Calculated properties

3R-molybdenum disulfide in R3m | HSE06 | computed band gap: 1.42 eV